Computed values

When tetragonal BaSr3Sb2O in I4mm is calculated with MACE-MPA-0 (machine-learned potential), the E_f is -1.63 eV atom⁻¹.

We ran vdW-DF on a neutral Sb monovacancy (V_{Sb}) in BaOs4Sb12 skutterudite (34-site supercell, all Δμ = 0 relative to the elemental phases) (remark: doubtful: it includes the strain energy of another functional's geometry) and found that its defect formation enthalpy ΔHf is 2.15 eV.

When Pb on the Ag site (Pb_{Ag}) (10-fold site) in triclinic LaAg9Zn3 in P-1 (1 out of 18) is calculated with r2SCAN meta-GGA, the N(E) within ~0.4 eV of EF is 0.366 states/eV per atom.

We ran HSE06 hybrid DFT on Ag on the In site (Ag_{In}) in rock salt InN in Fm-3m (1 out of 16) (remark: doubtful: it includes the strain energy of another functional's geometry) and found that its substitution energy E_sub is 3.91 eV.

When the (100) surface of MgLaIrSi2 in I-4m2 (6.2 Å film) is calculated with HSE03 (remark: doubtful: it includes the strain energy of another functional's geometry), the surface energy is 1.53 J/m².

We ran r2SCAN meta-GGA on cubic LaRhSi in P2_13 and found that its a is 6.392 angstrom, its density ρ is 6.863 g cm⁻³, its mean nearest-neighbor separation is 2.595 angstrom and its shortest interatomic distance d_min is 2.322 angstrom.

When Cr on the Y site (Cr_{Y}) (15-fold site) in hexagonal Y5Si3 in P6_3/mcm (1 out of 20) is calculated with DFT (PBEsol), the N(E) within ~0.4 eV of EF is 0.664 states/eV per atom, the spin polarisation near the Fermi level is 4.26 %, the M_tot per cell is 2.845 Bohr magnetons and the maximum local spin moment is 3.583 Bohr magnetons.

We ran r2SCAN meta-GGA on tetragonal Fe2Co4CGe2 in I4/mmm and found that its N(E) within ~0.2 eV of EF is 0.691 states/eV per atom.

We ran DFT (PBEsol) on HfMo2O8 in Pmn21 and found that its V/N is 17.8 Å3/atom.

We ran PET-OMat-S (machine-learned potential) on triclinic Be2Sn2P3Bi in P1 and found that its V/N is 22.5 Å3/atom.

When neutral Ba on the La site (Ba_{La}) in monoclinic BaLaAgS3 in C2/m (36-site supercell, all Δμ = 0 relative to the elemental phases) is calculated with WC (remark: doubtful: it includes the strain energy of another functional's geometry), the defect formation enthalpy ΔHf is 1.86 eV.

We ran DFT (PBEsol) on the (010) monoclinic Rb2TiBr4I2 surface in C2/m (3.7 Å thick) and found that its theoretical band gap is 1.36 eV.

We ran DFT (PBEsol) on Be on the In site (Be_{In}) in hexagonal InGaO3 (1 out of 6) and found that its a is 3.315 angstrom, its lattice parameter c is 11.90 angstrom, its ⟨dNN⟩ (dopant site, 6-fold coordination) is 2.197 angstrom and its per-atom volume change ΔV/V0 is -1.451 %.

We ran r2SCAN+D3(BJ) on the (100) monoclinic In3GaAl2N6 surface in C2 (5.0 Å thick) and found that its electron affinity is 4.20 eV.

We ran PET-OMat-S (machine-learned potential) on Ag2CdSiSSe3 in Cm and found that its B0 is 49 GPa.

We ran PET-OMat-S (machine-learned potential) on Mg4Hf4CuAg3Zn4 in P-43m and found that its E_f is -0.13 eV atom⁻¹.

We ran optB88-vdW on Re substituting for Sr in SrSnO3 in Imma (1 in 8) (remark: doubtful: the moment doesn't fit the electron count, so bands are partly filled on this k-mesh) and found that its M_tot per cell is 3.957 Bohr magnetons and its maximum local spin moment is 3.074 Bohr magnetons.

When the (110) tetragonal Ti5Zn4Al surface in P4/mmm (5.9 Å thick) is calculated with HSE06 hybrid DFT (remark: doubtful: it includes the strain energy of another functional's geometry), the surface energy is 1.76 J/m².

When vanadium on the Mo site in scheelite-type CaMoO4 (1 out of 8) is calculated with r2SCAN meta-GGA, the M_tot per cell is 1 Bohr magnetons and the maximum local spin moment is 0.206 Bohr magnetons.

We ran r2SCAN meta-GGA on tetragonal HfCo4As2 in P4_2/mnm (remark: doubtful) and found that its lowest zone-center optical phonon frequency (negative if imaginary) is 75.62 1/cm.

When orthorhombic Sr2Zn2BiAsF2 in Imma is calculated with r2SCAN+D3(BJ) (remark: doubtful: it includes the strain energy of another functional's geometry), the E_f is -1.99 eV atom⁻¹.

When a neutral La monovacancy (V_{La}) (site 1 of 2) in orthorhombic La3PSe2 in Immm (calculated in a cell of 30 atoms) is calculated with r2SCAN+SOC, the N(E) within ~0.4 eV of EF is 0.406 states/eV per atom.

When hexagonal AgGa3Al in P6_3mc is calculated with SG4 (remark: doubtful: it includes the strain energy of another functional's geometry), the E_f is -0.03 eV atom⁻¹.

When Ta on the Hf site (Ta_{Hf}) in tetragonal HfPt2Ni in P4/mmm (1 out of 8) is calculated with SOGGA (remark: doubtful: it includes the strain energy of another functional's geometry), the substitution energy E_sub is 1.91 eV.

We ran r2SCAN+SOC on the (100) surface of TiTa in P4/nmm (8.2 Å film) and found that its electron work function is 3.52 eV.

When Ti substituting for Sr in scheelite-type SrMoO4 in I41/a (1 in 8) is calculated with DFT (PBEsol) (remark: doubtful: differences from other cells or methods may come from unequal k-meshes, smearings or other settings), the maximum local spin moment is 0.907 Bohr magnetons.

We ran DFT (PBEsol) on rhombohedral VGaO2 in R-3m and found that its B0 is 104 GPa.

We ran r2SCAN+D3(BJ) on I on the Te site (I_{Te}) (site 1 of 2) in trigonal Pt4SSe5Te2 in P3m1 (1 out of 6) and found that its N(E) within ~0.4 eV of EF is 0.302 states/eV per atom.

When orthorhombic IrCuB in Fdd2 is calculated with r2SCAN meta-GGA, the N(E) within ~0.4 eV of EF is 0.214 states/eV per atom.

When a neutral Ta-on-Ir antisite in Ta2NbIr in P42/mmc (32-atom cell) is calculated with r2SCAN meta-GGA, the average outward breathing displacement of the defect's nearest neighbours is 0.012 angstrom and the maximum change in position of a host atom is 0.021 angstrom.

When Ru on the Fe site (Ru_{Fe}) in trigonal FeCo4 in P-3m1 (16.7% Ru doping) is calculated with r2SCAN+rVV10, the N(E) within ~0.4 eV of EF is 0.750 states/eV per atom, the spin polarisation near the Fermi level is -57.86 % and the maximum local spin moment is 2.794 Bohr magnetons.

When neutral Ga on the In site (Ga_{In}) (next to 1 N) in monoclinic In3Ga3N4As2 in Cm (calculated in a cell of 36 atoms) is calculated with HSE06 hybrid DFT, the N(E) within ~0.4 eV of EF is 0.051 states/eV per atom.